Simulation summary

| formula | symmetry | case | theory | remark | result |
|---|---|---|---|---|---|
| MoPdNi2Ge2 (molybdenum palladium nickel germanide) | P4mm, #99 | -1.5% uniaxial strain along [001] | rev-vdW-DF2 | - | density of states within about 0.2 eV of the Fermi energy 0.826 states/eV per atom |
| V-Pd compound VPd3 | Pm-3m, #221 | +2.25% uniaxial strain along [111] | LAK | not the ground state | density of states within about 0.2 eV of the Fermi energy 1.233 states/eV per atom; mean magnitude of the group velocity on the Fermi surface 2.522 10⁵ m/s; spin polarization near the Fermi level 75.92 %; largest atomic spin magnetic moment 1.819 μ_B |
| Sr-Ca-Ni-Zn compound SrCaNi2Zn | Imm2, #44 | - | DFT-LDA | - | density of states within about 0.2 eV of the Fermi energy 0.534 states/eV per atom |
| Hf-Ni-Ga compound Hf3Ni2Ga | P4/mmm, #123 | - | HISS | - | density of states within about 0.2 eV of the Fermi energy 0.572 states/eV per atom |